Calculated properties

| Crystal | Symmetry | System | Theory | Work function [eV] |
|---|---|---|---|---|
| Nd2Pt2O7 | Fd-3m | (331) surface, ending in O over 2 Pt (out of NdPt3), O and O | r2SCAN meta-GGA | 5.48 |
| orthorhombic FePt5(0 0 1) slab | Cmmm, No. 65 | terminated by 3 Pt over FePt2 | r2SCAN meta-GGA | 5.47 |
| orthorhombic W2RhIr5(0 0 1) slab | Amm2, No. 38 | terminated by 2 Ir over WRh | r2SCAN meta-GGA | 5.13 |
| LaB2C2 | P4/mbm | (101) surface, ending in La over BC | r2SCAN meta-GGA | 2.15 |
| monoclinic WAs2(0 0 1) slab | C2/m, No. 12 | terminated by As over W | r2SCAN meta-GGA | 5.28 |
| NiFe5O8 | R-3m | (10-11) surface, ending in half a plane of Fe over Fe and 4 O | r2SCAN meta-GGA | 4.15 |
| LaRu3B2 | P6/mmm | (0001) surface, ending in LaB2 over 3 Ru | r2SCAN meta-GGA | 1.67 |
| tetragonal Mg3Au2Sn(0 0 1) slab | P4/mmm, No. 123 | terminated by a half-occupied layer of Sn over Mg | r2SCAN meta-GGA | 4.42 |
| Eu2BiS4 | Pnma | (101) surface, ending in Bi over S and Eu | r2SCAN meta-GGA | 4.36 |
| hexagonal Sc5Sn3(10-11) slab | P6_3/mcm, No. 193 | terminated by Sc over Sn | r2SCAN meta-GGA | 3.47 |
| pyrochlore Lu2V2O7(3 3 1) slab | - | terminated by O over O and Lu3VO4 | r2SCAN meta-GGA | 4.47 |
| cubic La6Mg23Sb(1 1 1) slab | Fm-3m, No. 225 | terminated by 3 La over 3 Mg | r2SCAN meta-GGA | 2.91 |
| BaAl2Ge2 | I4/mmm | (001) surface, ending in half a plane of Ba over Ge | r2SCAN meta-GGA | 1.42 |
| hexagonal Sc5Si3(10-10) slab | P6_3/mcm, No. 193 | terminated by Sc over Sc and Si | r2SCAN meta-GGA | 3.04 |
| Heusler YPd2Bi(1 1 0) slab | - | terminated by YPd2Bi over YPd2Bi | r2SCAN meta-GGA | 3.74 |
| LaRu2Si2 | I4/mmm | (001) surface, ending in La over Si | r2SCAN meta-GGA | 2.10 |